| Formula | System | Method | Remark | Result |
|---|---|---|---|---|
| bare Pt(111) | ordered monolayer of the phosphonic acid C6H7O3P (R-PO(OH)2 → RPO3H* + ½ H2, R = phenyl), 3.75 molecules per nm², 1 per cell | optB88-vdW on rev-vdW-DF2 geometries | this kind of calculation missed its lab check; such changes were mostly too negative; noisy by about 0.05 eV | change in work function on coating -1.91 eV |
| clean β-Ga2O3 (010) surface | ordered monolayer of the amine C6H7N (R-NH2 → RNH2*, R = phenyl), 1-molecule cell, 1.46 molecules/nm² | rev-vdW-DF2 | this kind of calculation missed its lab check; such changes were mostly too negative | change in work function on coating (the step in the vacuum level, with no band bending) -1.59 eV |
| clean (10-10) facet of AlN | ordered monolayer of the amine C8H19N (R-NH2 → RNH2*, R = octyl), 2-molecule cell, 4.32 molecules/nm² | rev-vdW-DF2 | this kind of calculation missed its lab check; such changes were mostly too negative; protons moved, so the layer isn't quite the equation's product | change in work function on coating (the step in the vacuum level, with no band bending) -0.30 eV |
| (100) face of bare copper | ordered monolayer of the thiol C7H8S (R-SH → RS* + ½ H2, R = benzyl), 2-molecule cell, 3.94 molecules/nm² | rev-vdW-DF2 | this kind of calculation missed its lab check; without the metal adatoms that real thiolates bind; such changes were mostly too negative | change in work function on coating -1.41 eV |
| (111) face of bare aluminum | ordered monolayer of the carboxylic acid C9H18O2 (R-COOH → RCOO* + ½ H2, R = octyl), 1-molecule cell, 3.63 molecules/nm² | optB88-vdW on rev-vdW-DF2 geometries | this kind of calculation missed its lab check; such changes were mostly too negative; noisy by about 0.05 eV; a thicker slab binds a little more weakly | change in work function on coating -1.46 eV |
| bare (001)-oriented monoclinic HfO2 surface | ordered monolayer of the carboxylic acid C8H8O2 (R-COOH → RCOO* + H*, R = benzyl, H* on a surface anion), 2-molecule cell, 2.53 molecules/nm² | optB88-vdW on rev-vdW-DF2 geometries | this kind of calculation missed its lab check; such changes were mostly too negative; the surface may rebuild to a lower form; includes a rearrangement of the surface | change in work function on coating (the step in the vacuum level, with no band bending) -1.52 eV |
| bare GaN(10-10) | ordered monolayer of the phosphonic acid C2H7O3P (R-PO(OH)2 → RPO3H* + H*, R = ethyl, H* on a surface anion), 2.43 molecules per nm², 2 per cell | optB88-vdW on rev-vdW-DF2 geometries | this kind of calculation missed its lab check; such changes were mostly too negative; protons moved, so the layer isn't quite the equation's product | change in work function on coating (the step in the vacuum level, with no band bending) 0.47 eV |
| bare Ti(0001) | ordered monolayer of the phosphonic acid C8H19O3P (R-PO(OH)2 → RPO3H* + ½ H2, R = octyl), 4.49 molecules per nm², 1 per cell | r2SCAN+rVV10 on rev-vdW-DF2 geometries | this kind of calculation missed its lab check; r2SCAN+rVV10's magnetism here may be an artefact; such changes were mostly too negative; without spin, though the layer may be magnetic | change in work function on coating -2.40 eV |
| bare RuAl(110) | ordered monolayer of the amine C6H7N (R-NH2 → RNH2*, R = phenyl), 3.19 molecules per nm², 2 per cell | BEEF-vdW on rev-vdW-DF2 geometries | this kind of calculation missed its lab check; r2SCAN+rVV10's magnetism here may be an artefact; such changes were mostly too negative; a ring has leant over, and binds through its carbons | change in work function on coating -1.84 eV |
| (110) face of bare molybdenum | ordered monolayer of the alcohol C10H5F17O (R-OH → RO* + ½ H2, R = 1H,1H,2H,2H-perfluorodecyl), 1-molecule cell, 3.58 molecules/nm² | rev-vdW-DF2 | this kind of calculation missed its lab check; such changes were mostly too negative | change in work function on coating 0.22 eV |
| bare Ta(110) | ordered monolayer of the thiol C6H5F9S (R-SH → RS* + ½ H2, R = 1H,1H,2H,2H-perfluorohexyl), 3.26 molecules per nm², 1 per cell | optB88-vdW on rev-vdW-DF2 geometries | this kind of calculation missed its lab check; such changes were mostly too negative; noisy by about 0.05 eV | change in work function on coating -0.04 eV |
| clean (110) facet of NiAl | ordered monolayer of the thiol C6HF5S (R-SH → RS* + ½ H2, R = pentafluorophenyl), 2-molecule cell, 3.46 molecules/nm² | BEEF-vdW on rev-vdW-DF2 geometries | this kind of calculation missed its lab check; such changes were mostly too negative | change in work function on coating 0.38 eV |